{"formula": "free-standing Hf0.5Zr0.5O2 slab (parent phase: polar orthorhombic Pca21, orientation: (010), cation layers: 6)", "case": "alternating hafnium and zirconium planes, polar along c, 1 by 2 cell, both faces bare", "xc": "r²SCAN on r²SCAN+rVV10 geometries", "remark": "not checked against measurements", "E(parent bulk) − E(monoclinic P21/c bulk) [meV per cation]": 54.6}
{"formula": "free-standing ZrO2 slab (parent phase: polar orthorhombic Pca21, orientation: (010), cation layers: 2)", "case": "bulk P ∥ c, clean slab", "xc": "r²SCAN on r²SCAN+rVV10 geometries", "remark": "not checked against measurements", "E(parent bulk) − E(monoclinic P21/c bulk) [meV per cation]": 50.0}
{"formula": "free-standing HfO2 slab (parent phase: polar orthorhombic Pca21, orientation: (111), cation layers: 2)", "case": "bulk P ∥ c, clean slab", "xc": "one-shot HSE06 on r²SCAN+rVV10 orbitals and geometries", "remark": "not checked against measurements", "E(parent bulk) − E(monoclinic P21/c bulk) [meV per cation]": 71.9}